Simulation summary

When an O atom (neighbours Ga at 1.82 Å (which has 4 O), Zn at 1.98 Å (5 O), In at 2.14 Å (4 O); 2.4 Å from the defect) at an O vacancy (charge 0; the missing O was bonded to 1 In and 2 Ga; nearest metals Ga at 1.6 Å, In at 1.7 Å, Ga at 2.5 Å, Zn at 3.0 Å and Ga at 3.5 Å) in low-density amorphous InGaZnO4 (5.53 g/cm³) (1 eV broadening, energy scale calibrated to ZnO's measured peak) is calculated with r²SCAN with a full core hole (remark: not checked against measurements; a learned potential made the glass), the peak cross-section of the O K-edge absorption (the only peak) is 1.25 Mb.